First-principles data

AuCu3-type Pd3Y, wavelength: 633, thickness: 10 by GGA-PBE → smallest principal plasma frequency ħω_p 4.54 eV, energy of the lowest plasmon mode 0.86 eV, width of the transparency window above the lowest plasmon 0.00 eV, reflectivity at 633 nm 48 %, localized surface plasmon resonance quality factor −ε1/ε2 at 633 nm 0.00, L* colour parameter 79
Ba3Ga5Pd in P-62m, #189, wavelength: 633, thickness: 10 by GGA-PBEsol → smallest principal plasma frequency ħω_p 1.69 eV, reflectivity at 633 nm 58 %, localized surface plasmon resonance quality factor −ε1/ε2 at 633 nm 0.67, L* colour parameter 73, colour coordinate a* 10, b* component in CIE L*a*b* color space 8
Li3Cu2P2 in R-3m by r²SCAN → smallest principal plasma frequency ħω_p 0.77 eV, integrated solar absorptance A_sol of an optically flat surface 55 %, localized surface plasmon resonance quality factor −ε1/ε2 at 633 nm 0.00, reflectivity at 633 nm 20 %, T_vis (daylight, 10 nm thick film) 63 %, polarization-dependent reflectance difference (633 nm) 9 points
CaPtYZn in F-43m, #216, wavelength: 633, thickness: 10 by GGA-PBEsol → smallest principal plasma frequency ħω_p 5.56 eV, reflectivity at 633 nm 41 %, localized surface plasmon resonance quality factor −ε1/ε2 at 633 nm 0.41, L* colour parameter 64, colour coordinate a* 2, b* component in CIE L*a*b* color space 0.00
Cu4MgSc in F-43m, #216, wavelength: 633, thickness: 10 by GGA-PBE → smallest principal plasma frequency ħω_p 4.57 eV, reflectivity at 633 nm 66 %, localized surface plasmon resonance quality factor −ε1/ε2 at 633 nm 0.65, L* colour parameter 81, colour coordinate a* 6, b* component in CIE L*a*b* color space -2
Ca2Pd in Pnma, #62, wavelength: 633, thickness: 10 by GGA-PBEsol → smallest principal plasma frequency ħω_p 2.88 eV, reflectivity at 633 nm 62 %, localized surface plasmon resonance quality factor −ε1/ε2 at 633 nm 0.84, L* colour parameter 80, colour coordinate a* -3, b* component in CIE L*a*b* color space 19
CsNb3S6 in P-62m by r²SCAN → smallest principal plasma frequency ħω_p 0.11 eV, integrated solar absorptance A_sol of an optically flat surface 74 %, T_vis (daylight, 200 nm thick film) 19 %, ratio of the second-largest to the largest principal plasma energy 1, reflectivity at 555 nm 26 %, localized surface plasmon resonance quality factor −ε1/ε2 at 555 nm 0.00
Te5Y2Zr2 in P-3m1, #164, wavelength: 800, thickness: 10 by GGA-PBE → smallest principal plasma frequency ħω_p 0.92 eV, reflectivity at 800 nm 38 %, localized surface plasmon resonance quality factor −ε1/ε2 at 800 nm 0.00, L* colour parameter 66, colour coordinate a* -5, b* component in CIE L*a*b* color space 3
InThSe in P4/nmm, wavelength: 633, thickness: 10 by r²SCAN → smallest principal plasma frequency ħω_p 1.52 eV, reflectivity at 633 nm 47 %, localized surface plasmon resonance quality factor −ε1/ε2 at 633 nm 0.12, L* colour parameter 72, colour coordinate a* -3, b* component in CIE L*a*b* color space 11
AlPdSi in F-43m, #216, wavelength: 633, thickness: 10 by GGA-PBEsol → smallest principal plasma frequency ħω_p 7.30 eV, reflectivity at 633 nm 31 %, localized surface plasmon resonance quality factor −ε1/ε2 at 633 nm 0.04, L* colour parameter 62, colour coordinate a* 4, b* component in CIE L*a*b* color space -21
BiPtTl in F-43m, #216, wavelength: 633, thickness: 10 by GGA-PBEsol → smallest principal plasma frequency ħω_p 6.11 eV, reflectivity at 633 nm 77 %, localized surface plasmon resonance quality factor −ε1/ε2 at 633 nm 1.11, L* colour parameter 88, colour coordinate a* -2, b* component in CIE L*a*b* color space 17
layered perovskite MoO4Sr2 in I4/mmm, #139 by r²SCAN+rVV10 → smallest principal plasma frequency ħω_p 0.21 eV, integrated solar absorptance A_sol of an optically flat surface 65 %, localized surface plasmon resonance quality factor −ε1/ε2 at 633 nm 0.00, reflectivity at 633 nm 28 %